Computed values

compound; space group; case; theory; remark; result
amorphous Si3N4 with 4.3 NH2 and 4.3 NH per nm²; -; "reaction Ru(C6H6)(chd) → Ru(C6H6)* + chd (Ru(C6H6)(chd) = (benzene)(1,3-cyclohexadiene)ruthenium) at a full inhibitor layer of acetic acid (bound by AcOH + NH2* → C2H3O2* + NH3; 4.3 per nm²), 1.16 nm² cell, gas at 10 Pa"; transition-state theory on rev-vdW-DF2//r2SCAN+rVV10; "not checked against measurements; from a constrained structure, not a true saddle; its edge-sharing tetrahedra may be unusually reactive; one patch of a glass that a learned potential made; the constraint may raise the top; the slab has a lower form; the true top may be higher; with estimated vibrations"; log10 of the forward rate constant from the adsorbed state (s⁻¹) at 250 °C -24.1
free pair of neutral strontium and iodine atoms; -; lowest electronic state found, relative to the separate atoms; scalar-relativistic r2SCAN; not checked against measurements; "pair potential V(r) at r = 1.4 Å 62.56 eV; pair potential V(r) at r = 1.5 Å 44.84 eV; pair potential V(r) at r = 1.6 Å 32.00 eV; pair potential V(r) at r = 1.8 Å 15.19 eV; pair potential V(r) at r = 2 Å 5.976 eV; pair potential V(r) at r = 2.2 Å 0.984 eV"
an isolated pair of neutral F and Ga atoms; -; lowest electronic state found, classical scattering by the repulsive part of the potential, Ga striking F at rest, by laboratory energy; scalar-relativistic r2SCAN; not checked against measurements; "nuclear contribution to the stopping cross section at 467 eV 392 eV Å²; nuclear contribution to the stopping cross section at 1401 eV 688 eV Å²; nuclear contribution to the stopping cross section at 4670 eV 1080 eV Å²; nuclear contribution to the stopping cross section at 14010 eV 1480 eV Å²"
clean GaN(10-10); -; neutral Y atom on Ga's site, 1.32 nm² cell; ωB97M-V//r2SCAN+rVV10; r2SCAN+rVV10 missed its lab check; "E(top layer) − E(layer 6) -1.60 eV; E_seg (layer 6 → layer 2), negative if favorable -0.26 eV; segregation energy from the sixth atomic layer to the third atomic layer, negative if favourable -0.31 eV; fourth-layer segregation energy, referenced to the sixth layer, negative if favourable -0.04 eV"
wurtzite ZnO; P63mc; Y on Zn's site, charge +1, no free-carrier scattering, 1e20 defects/cm³; HSE06 (partly with r2SCAN force constants) + T-matrix and Boltzmann transport; "the same calculation in r2SCAN missed its lab check on dopants that give free carriers; the defect's scattering is probably a little low; the longest shear waves are probably too slow"; "average phonon-defect scattering rate at 0.5 THz due to force-constant changes only 0.27 ns⁻¹; average phonon-defect scattering rate at 1 THz due to force-constant changes only 3.5 ns⁻¹"
a Se vacancy near the interface of h-BN on monolayer WSe2; -; 1.6 Å into the monolayer WSe2 from interface 2, at a site bonded to 3 W, Fermi level at the VBM of monolayer WSe2, against trigonal Se; r2SCAN+rVV10; "one site in one model; includes a wider rearrangement of the stack; not converged with the cell's size; not checked against measurements"; formation energy (q = -2) 5.94 eV
C dangling bond (backed by three Si, a C adatom over a second-layer C) near the interface of nitrided SiO2 on the polar faces of 4H-SiC; -; 0.5 Å into the amorphous SiO2 from interface 1, the Si face, (0001), of 4H-SiC against nitrided SiO2, total charge +1, reaction: C-H + H in a bond of the channel → bare C + H2; r2SCAN + harmonic transition-state theory; "one path at one site in one model; the bonds that change differ from those named; an end point may not be fully relaxed; more than one step, with one saddle converged; only H's modes are counted; no tunnelling; the same calculation in HSE06 missed its lab check"; "hydrogen-to-deuterium isotope effect on the forward reaction rate at 125 °C 3.3; hydrogen-to-deuterium isotope effect on the forward reaction rate at 400 °C 2.1"
O-atom transfer VOCl3(g) + CO(g) → VCl3(g) + CO2(g); -; -; transition-state theory with Eckart tunneling on r2SCAN-D4//ωB97X-D3(BJ); "the same calculation in ωB97M-V missed its lab check on rates; spin-contaminated; part of the path wasn't followed, so the barrier may be higher; needs a change of spin, so may be far slower"; "singlet-channel log₁₀[k_∞(100 °C)/(cm³ molecule⁻¹ s⁻¹)] -28.1; singlet-channel log₁₀[k_∞(200 °C)/(cm³ molecule⁻¹ s⁻¹)] -24.8; singlet-channel log₁₀[k_∞(300 °C)/(cm³ molecule⁻¹ s⁻¹)] -22.6; singlet-channel log₁₀[k_∞(400 °C)/(cm³ molecule⁻¹ s⁻¹)] -21.1"
bare Ru(0001); -; "reaction HfCp(NMe2)3 → C11H22HfN3* + H* (by C-H scission; HfCp(NMe2)3 = (cyclopentadienyl)tris(dimethylamido)hafnium) at a full inhibitor layer of acetylacetone (enol) (bound by Hacac → C5H7O2* + ½ H2; 2.5 per nm²), 1.57 nm² cell, gas at 10 Pa"; transition-state theory on r2SCAN+rVV10; "not checked against measurements; assumes that the H is carried off; the inhibitors move aside, over an unknown barrier; with estimated vibrations"; "log₁₀ of the net reaction rate per surface site (s⁻¹) at 150 °C, side reactions ignored -11.9; log₁₀ of the net reaction rate per surface site (s⁻¹) at 250 °C, side reactions ignored -11.0; log₁₀ of the net reaction rate per surface site (s⁻¹) at 350 °C, side reactions ignored -10.3"
AlMe adsorbed on hydroxylated α-Al2O3(0001), with 15.3 bridging OH per nm²; -; coverage 0.73 per nm², intact; HSE06-D3//r2SCAN+rVV10; "not checked against measurements; at best metastable, as a reacted form is lower in r2SCAN+rVV10; a bond of the surface opens"; adsorption energy, defined as E(adsorbate/surface) − E(surface) − E(free adsorbate) -1.05 eV
Au segregated at the Σ9 (221)[1-10] symmetric tilt grain boundary in fcc Cu; -; most stable site, one solute atom per 0.77 nm²; r²SCAN; -; "nearest Cu neighbour distance from the Au solute 2.55 Å; Bader charge of the Au solute -0.56 e; volume of the Voronoi polyhedron around the Au solute 13.2 Å³"
gaseous Ta(NtBu)(NEt2)2; -; name: (tert-butylimido)bis(diethylamido)tantalum; binary-encounter-Bethe (BEB) theory on Hartree-Fock orbitals with an ωB97M-V threshold; "not checked against measurements; Hartree-Fock's electronic state may differ from DFT's"; "maximum total EI cross section 43.0 Å²; electron energy at the ionization cross section maximum 75 eV"
amorphous In-Ga mixed oxide with a molar In-to-Ga ratio of 1:2; -; "In atom (neighbours O at 2.09, 2.11, 2.17 and 2.19 Å; H at 2.03 Å; nearest metal Ga at 2.90 Å; 1.8 Å from the defect) at an O vacancy holding one H (charge 0; as H on metal; the missing O was bonded to 2 In and 1 Ga; nearest metals In at 1.8 Å, Ga at 1.9 Å, In at 2.4 Å, Ga at 3.2 Å and Ga at 3.3 Å)"; r²SCAN; "not checked against measurements; a learned potential made the glass; it may ionize in a larger cell; this method's Ga and In couplings were 30 to 70% too small in two measured radicals; the isotropic part lacks core polarization; this form is never the stable one in HSE06"; "¹¹⁵In isotropic hyperfine coupling constant 581 MHz; ¹¹⁵In hyperfine coupling tensor principal component (smallest in magnitude) 545 MHz; second-strongest principal hyperfine coupling to the indium-115 nucleus 550 MHz; ¹¹⁵In A-tensor principal value (largest by absolute value) 649 MHz"
gas-phase dissociation PdMe2⁻ → PdMe + CH3⁻; -; -; ωB97M-V//ωB97X-D3(BJ); not checked against measurements; energy change on dissociation at 0 K 2.84 eV
amorphous In-Ga mixed oxide with a molar In-to-Ga ratio of 1:1; -; "In atom (bonded to 5 O; 3.89 Å from the defect) at an O vacancy holding one H (charge +1; as H on metal; the missing O was bonded to 2 In and 1 Ga; nearest metals In at 1.8 Å, In at 2.0 Å, Ga at 2.8 Å, In at 3.6 Å and Ga at 3.7 Å)"; LAK on r2SCAN geometries; "such values missed their lab check, which had only other elements; a learned potential made the glass; includes a lasting rearrangement of the glass; the sign means little, as η is near 1"; ¹¹⁵In nuclear quadrupole coupling constant (C_Q) 212 MHz
gas-phase reaction AlMeCl2(AsH3) → AlMeCl2 + AsH3; -; -; a collision-limit estimate on ωB97M(2)//PBE0-D3(BJ); "not checked against measurements; at the collision or kT/h limit"; upper-bound log10 k(p→∞) at 400 °C, with k in s⁻¹ 13.1
gaseous Te(iPr); -; name: isopropyltellurium; B2GP-PLYP-D3(BJ)//ωB97X-D3(BJ); "not checked against measurements; a structure keeps a stray imaginary mode"; "vertical IE 8.05 eV; first adiabatic ionization energy 8.04 eV; EA (vertical) 1.65 eV; adiabatic electron affinity 1.70 eV"
GaN (gallium(III) nitride); -; substitutional Cr impurity at the Ga site, in its lowest form at each charge; r²SCAN; not checked against measurements; "defect relaxation volume in charge state +1 at E_F = E_VBM -0.3 Å³; relaxation volume in charge state +1 with the Fermi level at the conduction band minimum 5.4 Å³; dΔE_f/dε for (001) in-plane biaxial strain (positive in tension), q = +1, ε_F = 0 at the VBM -31 meV/%; dE_f/dε (uniaxial stress ∥ [100], tensile ε > 0, q = +1, E_F = E_VBM) -10 meV/%"
amorphous MoO3, OH coverage 4.1 nm⁻² (native MoOx model); -; (cyclopentadienyl)trimethoxohafnium adsorbed, 1.46 nm² cell, gas at 10 Pa; transition-state theory on HSE06-D3(BJ)//r2SCAN+rVV10; "not checked against measurements; includes a rearrangement of the surface; one patch of a glass that a learned potential made"; log10 of the fractional coverage of physisorbed or chemisorbed intact molecules in equilibrium with the gas at 250 °C, not counting reactions -4.5
reaction N2* → 2 N* on Si-terminated CoSi2(111); -; -; r2SCAN+rVV10//rev-vdW-DF2; "the same calculation in rev-vdW-DF2 missed its lab check; the surface itself rearranges; a much lower path may exist"; "forward activation barrier from the adsorbed reactant 2.14 eV; transition-state level on the energy profile, with the gas-phase reactant as zero 2.04 eV"
gas-phase dissociative electron attachment e⁻ + SnMe3(NHtBu) → SnMe2(NHtBu)⁻ + CH3; -; -; r2SCAN-D4//ωB97X-D3(BJ); not checked against measurements; thermochemical threshold E_th(0 K) 0.91 eV
a-InGaZnO (In:Ga:Zn = 3:1:1); -; "In atom (neighbours O at 2.01, 2.04, 2.06 and 2.16 Å; nearest metal Ga at 3.13 Å; 2.31 Å from the defect) at an O vacancy (charge +1; the missing O was bonded to 2 In and 1 Ga; nearest metals In at 1.7 Å, Ga at 2.0 Å, In at 2.3 Å, In at 3.0 Å and In at 3.4 Å)"; LAK on r2SCAN geometries; "a learned potential made the glass; it may ionize in a larger cell; this form is never the stable one in HSE06"; "s-channel spin population in the atom's projector augmented-wave sphere 0.005 electrons; on-site p spin magnetisation within the PAW radius 0.003 electrons; d-orbital spin population in the atom's PAW sphere 0.005 electrons"
SiH2(NEt2)2 adsorbed on hydroxylated monoclinic HfO2(-111), with 2.3 terminal OH, 2.3 bridging OH and 2.3 H2O per nm²; -; coverage 0.57 per nm², intact; RPBE-D3//r2SCAN+rVV10; not checked against measurements; adsorption energy, defined as E(adsorbate/surface) − E(surface) − E(free adsorbate) -0.95 eV
Ti-substituted Pca2₁ ZrO2, 3.12% of cation sites; -; stress-free, one quasi-random Zr31TiO64 cell, lowest unconstrained path found for polarization reversal in 32 formula units; HSE06 on r2SCAN+rVV10 geometries; -; calculated electronic band gap (at the transition state) 5.02 eV